DFT results

formula  space group  system  functional  remark  result
polar orthorhombic hafnium(IV) oxide  Pca21  diffusion of interstitial Si, charge state 0  DFT-HSE06  -  energy barrier for migration along [0 0 1] 1.39 eV
monoclinic zirconium(IV) oxide  P21/c  diffusion of interstitial Zn, charge state 0  DFT-HSE06  -  migration barrier at least along [0 1 0] 2.65 eV
WC-type tantalum(III) nitride  P-6m2  diffusion of interstitial C  DFT-r2SCAN  -  migration barrier in all three dimensions 2.67 eV
orthorhombic germanium(II) sulfide  Pnma  vacancy-mediated Ge self-diffusion, ion charge: 2, path: the easiest  HSE06 on a learned potential's paths  -  migration energy 0.87 eV
2H-silver cobaltite  -  diffusion of interstitial Ag, ion charge: 1, path: the easiest  r2SCAN+U on a learned potential's paths  -  migration energy 0.12 eV
3C-carborundum  -  diffusion of interstitial S, charge state +2  CCSD(T) embedded in RPA+  this method missed its lab check  migration energy for three-dimensional diffusion 2.37 eV
zircon-type ZrSiO4  I41/amd  diffusion of interstitial Ni, charge state 0  DFT-r2SCAN  -  energy barrier for migration along [0 0 1] 0.04 eV; upper limit of the migration energy for three-dimensional diffusion 2.24 eV
Si3N4  P63/m  P migration by the vacancy mechanism, β-phase, on N's site, paired with a vacancy of N, charge +1  DFT-HSE06  At the highest saddle the closed shell isn't the lowest electronic state  energy barrier for migration along [0 0 1] 5.02 eV; highest transition state energy for dopant hopping 2.98 eV
diamond-cubic elemental silicon  -  diffusion of interstitial Co, charge state +1, unpaired electrons: 2  DFT-r2SCAN  -  migration energy for three-dimensional diffusion 0.63 eV
zinc-blende boron nitride  -  diffusion of interstitial Pd, charge state +2, unpaired electrons: 2  DFT-HSE06  If the spin changes on the way, to 0 unpaired electrons, the barrier in r2SCAN could be as low as 2.29 eV; In HSE06 the form with 0 unpaired electrons is 0.10 eV lower, and its own barrier is 2.36 eV; this method missed its lab check  migration energy for three-dimensional diffusion 2.41 eV
zinc-blende ZnTe  -  diffusion of interstitial Hf, charge state +2  DFT-HSE06  this method missed its lab check  migration energy for three-dimensional diffusion 0.89 eV
corundum aluminum(III) oxide  -  diffusion of interstitial Sb, charge state -1  RPA+ on HSE06's orbitals  In r2SCAN a form with the displaced host atom further from the guest, or the host further rearranged, lies up to 0.2 eV below the lowest compact form; this method missed its lab check  migration energy for three-dimensional diffusion 1.11 eV
zinc-blende indium monophosphide  -  diffusion of interstitial O, charge state 0  DFT-HSE06  -  migration energy for three-dimensional diffusion 2.48 eV
diamond-cubic carbon  Fd-3m  diffusion of interstitial La, charge state +3  DFT-r2SCAN  In r2SCAN, with 2 unpaired electrons, a form that isn't compact lies up to 1.6 eV below the one that the barrier counts from  migration barrier in all three dimensions 3.01 eV
Ti2AlN  P63/mmc  N migration by the vacancy mechanism, path: the easiest  r2SCAN on a learned potential's paths  -  migration energy 3.62 eV
InGaAs2  P-4m2  Al migration by the interstitial mechanism, ordered zinc-blende, charge +3  DFT-HSE06  -  migration barrier in the (0 0 1) plane 1.21 eV
zinc-blende cadmium(II) telluride  -  diffusion of interstitial Br, charge state -1  RPA+ on r2SCAN's orbitals  this method missed its lab check  migration energy for three-dimensional diffusion 0.75 eV
fluorite-type calcium difluoride  -  diffusion of interstitial Al, charge state +3  DFT-HSE06  2 of the search's elastic bands or relaxations gave no result, which could hide a lower path; r2SCAN's value in the smaller cell, where this and the later corrections are taken, differs from the larger cell's by 0.24 eV; this method missed its lab check  migration energy for three-dimensional diffusion 1.88 eV
rock-salt lithium chloride  -  vacancy-mediated Li self-diffusion, charge state -1  DFT-r2SCAN  -  E_mig for a single NN jump of 3.61 Å 0.44 eV
Cu2O  -  Na migration by the interstitial mechanism, cuprite, charge +1  RPA+ on HSE06's orbitals  this method missed its lab check  migration energy for three-dimensional diffusion 0.18 eV
AgHgIS  Pmma  diffusion of interstitial Ag, ion charge: 1, path: the easiest  r2SCAN+rVV10 on a learned potential's paths  -  migration energy 0.14 eV
Cu2GeS3  Imm2  Cu migration by the interstitial mechanism, path: the easiest  r2SCAN on a learned potential's paths  -  migration energy 0.20 eV
zinc-blende aluminium arsenide  -  diffusion of interstitial C, charge state 0, unpaired electrons: 2  DFT-r2SCAN  The search reached its limit of time before it had tried every likely hop, so a lower path is likelier than usual; If the spin changes on the way, to 0 unpaired electrons, the barrier in r2SCAN could be as low as 0.93 eV; If the spin changes on the way, to 0 unpaired electrons, the barrier in HSE06 could be as low as 0.80 eV  migration energy for three-dimensional diffusion 1.47 eV
Cu2Nb8O21  C2/m  vacancy-mediated Cu self-diffusion, ion charge: 1, path: the easiest  HSE06 on a learned potential's paths  -  migration energy 1.11 eV